Calculations on monoclinic (P21/c) HfO2 with Al on 12.5% of the cation sites and Nb on 12.5% of the cation sites (stress-free, one quasi-random Hf24Al4Nb4O64 cell) with r2SCAN (remark: not checked against measurements) yield a computed band gap (counting any defect levels) of 3.32 eV.
Calculations on the gas-phase dissociative ionization e⁻ + TiCpF → TiF⁺ + Cp + 2 e⁻ with r2SCAN-D4//ωB97X-D3(BJ) (remark: not checked against measurements) yield a thermochemical threshold energy at 0 K of 11.42 eV.
Calculations on polar Pca2₁ Hf<sub>0.25</sub>Zr<sub>0.75</sub>O<sub>2</sub> containing Sc on 6.25% of cation sites together with compensating O-site vacancies on 1.56% of O sites (fully relaxed, single Zr<sub>23</sub>Hf<sub>7</sub>Sc<sub>2</sub>O<sub>63</sub> SQS) with r2SCAN yield a mean static permittivity (at fixed strain) of 24.6, a static permittivity along the long axis a (at fixed strain) of 21.1, a static permittivity along b (at fixed strain) of 26.0 and a static permittivity along the polar axis c (at fixed strain) of 26.7.
Calculations on water attack on cluster-modeled Al<sub>2</sub>O<sub>3</sub> (Al(OH)F(H<sub>2</sub>O)-OAl(OH)<sub>2</sub>(H<sub>2</sub>O)) with Al-O bond rupture in aqueous solution (model with 3 extra explicit waters, bond hydrolysis in pure water) with LC-ωPBE-D3(BJ)/SMD//B3LYP-D4 (remark: this method missed its lab check; includes the metal's uptake of water; the metal may hold too few waters; forms with a further bridge, which can be much lower, were left out) yield a Gibbs energy of the reactant complex relative to the separated reactants (25 °C) of -14.5 kJ/mol, a Gibbs energy of the transition state relative to the separated reactants (Al-O breaks and H transfer, 25 °C) of 21.5 kJ/mol and a Gibbs energy of the product complex relative to the separated reactants (25 °C) of 3.0 kJ/mol.
Calculations on the gas-phase dissociative ionization e⁻ + GaMe2(OCH2CF3) → GaMe(OCH2CF3) + CH3⁺ + 2 e⁻ with PBE0-D3(BJ)//ωB97X-D3(BJ) (remark: not checked against measurements) yield a thermochemical threshold energy at 0 K of 13.11 eV.
With r2SCAN on r2SCAN+rVV10 geometries, we obtain for a Cl atom (bonded to Sn, and to Ni of the surface) of intact adsorbed SnCl4 on bare NiSi(010), in the setting Pnma, whose b is the shortest axis (coverage 0.89 per nm²) (remark: the thin slab distorts; the surface is metastable, as it has a lower form; partly dissociated, with a bond stretched by over 18%; at best metastable, as a reacted form is lower) a Bader charge of Cl (ground state) of -0.55 e, a Bader charge of Cl (with the core hole, counting its charge) of -0.01 e and an adsorbate's gain of Bader electrons with the core hole (which overstates the charge transfer) of 0.59.
Calculations on orthorhombic Pd<sub>2</sub>Tl (space group Pnma) (r²SCAN meta-GGA geometry, axes labelled c, a, b from longest to shortest) with r2SCAN yield a mean Fermi velocity of 6.76 ×10⁵ m/s.
With r2SCAN+rVV10, we obtain for the reaction ZrH* + 3 F* → Zr vacancy + ZrHF3(g) at a top Zr atom (originally bonded to 6 F) on β-ZrF<sub>4</sub> (100) facet (A = 1.54 nm² per surface cell) (remark: not checked against measurements) a desorption energy of the etch product of 3.33 eV.
With r2SCAN-D4/SMD//B3LYP-D4 with 12 explicit outer waters, we obtain for the equilibrium [MoCl<sub>5</sub>(H<sub>2</sub>O)](aq) + Cl⁻(aq) ⇌ [MoCl<sub>6</sub>]⁻(aq) + H<sub>2</sub>O (remark: the same calculation in ωB97M-V/SMD missed its lab check; the method's mean absolute error on like measurements is 1.9 log units; a species often fell apart among outer waters) a log10 of the binding constant at 25 °C of -6.2.
With r2SCAN+rVV10 on rescaled rev-vdW-DF2 geometries, we obtain for Nb_Si in CoSi<sub>2</sub>(111) (Si termination, depth 1.5 Å) (remark: the same calculation in rev-vdW-DF2 missed its lab check on pure metals; the thin clean slab is slightly more stable with its upper planes slid) a substitution energy (Nb taken from solid Nb, Si returned to solid Si) of 0.60 eV and a segregation energy (from the like site 6.1 Å deep, negative if this site is favored) of -0.01 eV.
Calculations on the reaction CH3C* → CH2C* + H* on Si-terminated NiSi2(111) with rev-vdW-DF2 yield a C-H distance in the transition state (breaking bond) of 1.61 Å, a magnitude of the transition state's imaginary frequency (rigid slab) of 972 cm-1, a net Bader charge on the adsorbate in the transition state of -1.63 e and a zero-point correction to the forward barrier of -0.17 eV.
With rev-vdW-DF2 on r2SCAN+rVV10 geometries, we obtain for the reaction Si-N + HBr → Si-Br + H-N of one molecule with one Si-N bond in non-crystalline SiCN hydrogenated to 39 at.% H (cell formula Si<sub>36</sub>N<sub>22</sub>C<sub>28</sub>H<sub>54</sub>) (one scissile bond of 1.79 Å chosen for a low-energy product, 4 N around the attacked Si, 3 Si around the leaving N at 112° and 127° to the scissile bond) (remark: the same calculation in r2SCAN+rVV10 missed its lab check on reaction energies; the glass is a bond-switching model) a reaction energy (from the free gas and the empty glass, negative if favourable) of -1.45 eV.
With HSE06 ΔSCF on r2SCAN geometries, we obtain for the W<sub>In</sub> defect in monoclinic GaInO<sub>4</sub>Zn (space group P2/m) (Ga and Zn ordered in rows, charge +3, on the In site with 6 O at 2.15 to 2.21 Å, atom: In with 7 O at 2.09 to 2.55 Å, 3.4 Å from the defect) (remark: such values missed their lab check, which had only other elements) a core-level In 3d binding-energy shift (relative to the same site in the perfect crystal) of 1.25 eV and a core-level In 3d binding-energy shift (relative to the mean over In's sites in the perfect crystal) of 1.23 eV.
With HSE06, we obtain for the O<sub>i</sub> defect in monoclinic O<sub>2</sub>Zr (charge +1, spin 1/2, about C1 symmetry, nucleus: Zr with 7 O at 2.07 to 2.27 Å, 3.25 Å from the atom with the most spin) (remark: this charge is never the stable one; the isotropic part is numerically unsure by about 3 MHz; the isotropic part lacks core polarization) an isotropic ⁹¹Zr hyperfine coupling a of 2.91 MHz.
With transition-state theory on HSE06-D3(BJ)//r2SCAN+rVV10, we obtain for the reaction O-H* + Ru(tmm)(CO)3 → O-Ru(CO)3(tmm·H)* (Ru(tmm)(CO)3 = tricarbonyl(trimethylenemethane)ruthenium) at a full inhibitor layer of 3-hexyne (bound by hexyne + H* → C6H11*; 2.7 per nm²) on amorphous TiO2 with 4.1 OH per nm² (1.46 nm² cell, gas at 10 Pa) (remark: not checked against measurements; one patch of a glass that a learned potential made; the product can fall back, so it assumes a further step that takes 1 s; with estimated vibrations) a log10 of the net rate per site in s⁻¹, ignoring competing reactions (150 °C) of -23.2, a log10 of the net rate per site in s⁻¹, ignoring competing reactions (250 °C) of -21.4 and a log10 of the net rate per site in s⁻¹, ignoring competing reactions (350 °C) of -20.2.
Calculations on the reaction Al(acac)* → Al* + acac* on Mo(110) (acac: acetylacetonate) with RPBE//rev-vdW-DF2 (remark: DFT didn't follow the whole path) yield an activation barrier from the adsorbed reactant of 0.58 eV.
Calculations on the reaction P-O + H2O → P-OH + H-O of one molecule with one P-O bond in P2O5-SiO2 glass with an atomic ratio Si:P of 8:1 (model composition Si<sub>32</sub>P<sub>4</sub>O<sub>74</sub>) (one bond chosen as representative, 1.59 Å long, coordination 4 O at the attacked P and 2 P at the leaving O, angle at that O 133°) with PBE0-D3(BJ) on r2SCAN+rVV10 geometries (remark: not checked against measurements; the glass is a bond-switching model) yield an energy of the molecule beside the bond before it reacts (relative to the free gas and the empty glass) of -0.47 eV.
With r2SCAN ΔSCF on r2SCAN+rVV10 geometries, we obtain for a surface Ru atom (bonded to 2 H and 9 Ru; level with the adsorbate-free surface's top heavy atom; one of 3 alike) beside reacted 1,3-dimethylimidazol-2-ylidene (turned into C5H9N2 (with H from the slab, with no bond to the surface)) on Ru(0001) slab with H adatoms in threefold fcc sites at full monolayer coverage (adsorbate coverage of 0.99 per nm²) (remark: its lab check passed, but had no case like this; other products may be lower) a core-level Ru 3d5/2 binding energy (from the Fermi level, calibrated to one measured line) of 279.72 eV, a core-level Ru 3d5/2 binding-energy shift (relative to the substrate's own line) of -0.27 eV, an initial-state part of the Ru 3d5/2 shift (relative to the substrate's own line) of -0.21 eV and a final-state (screening) part of the Ru 3d5/2 shift (relative to the substrate's own line) of -0.06 eV.
Calculations on the reaction Hf* + TMEDA(g) → Hf(TMEDA)* (TMEDA = tetramethylethylenediamine) at a top Hf atom (originally bonded to 5 F and 1 O) on amorphous HfO2 with 6.7 F per nm² (1.19 nm² cell) with ωB97M-V//r2SCAN+rVV10 (remark: not checked against measurements; a state may be metastable; one patch of a glass that a learned potential made; the surface is metastable, as it has a lower form) yield a reaction energy of the ligand's uptake of -2.17 eV.
With r2SCAN+rVV10, we obtain for antipolar o-ZrO<sub>2</sub> (Pbca) with 6.25% Sc cation substitution compensated by 1.56% vacancies on the O sublattice (film constrained in plane to the (111) net of the polar phase, biaxially strained by -1%, own lowest-energy orientation, alloy modeled by one Zr<sub>30</sub>Sc<sub>2</sub>O<sub>63</sub> SQS) an effective coordination number of Sc of 6.3, a mean bond length of Sc of 2.135 Å, an effective coordination number of Zr of 6.8, a mean bond length of Zr of 2.140 Å, an effective coordination number of O of 3.4 and a mean bond length of O of 2.138 Å.
With r2SCAN+rVV10, we obtain for the reaction Si-N + HF → Si-F + H-N of one molecule with one Si-N bond in amorphous phase of Si<sub>2</sub>N<sub>2</sub>O (product structure, from one representative bond of length 1.75 Å between the attacked Si (bound to 4 N) and the departing N (bound to 3 Si, at 109° and 121° to the bond)) (remark: a learned potential made the glass; the attacked bond doesn't fully break) a distance from the attacked Si to the leaving N of 1.95 Å, a distance from the attacked Si to the molecule's F of 1.63 Å, a distance from the molecule's F to the transferred H of 3.25 Å and a distance from the leaving N to the transferred H of 1.03 Å.
Calculations on the Ga<sub>W</sub> defect in 2H-Se<sub>2</sub>W with HSE06 (remark: not checked against measurements) yield a transition level above valence band (0/-1) of 0.55 eV, a transition level below conduction band (0/-1) of 0.96 eV, a transition level above valence band (-1/-2) of 1.10 eV and a transition level below conduction band (-1/-2) of 0.41 eV.
With rev-vdW-DF2, we obtain for the reaction CCN* → C2* + N* on Al/Ni-terminated NiAl(110) (remark: this method missed its lab check) an activation barrier from the adsorbed reactant of 1.88 eV.
Calculations on the Ni<sub>La</sub> defect in A-type La<sub>2</sub>O<sub>3</sub> (lowest-energy structure taken separately for each charge) with r2SCAN (remark: the supercell may bias an open shell's anisotropy; not checked against measurements) yield a lowest principal value of the elastic dipole (positive if it expands the crystal) (charge -2, Fermi level at the valence band top) of -1.9 eV, a middle principal value of the elastic dipole (positive if it expands the crystal) (charge -2, Fermi level at the valence band top) of 6.5 eV and a highest principal value of the elastic dipole (positive if it expands the crystal) (charge -2, Fermi level at the valence band top) of 7.8 eV.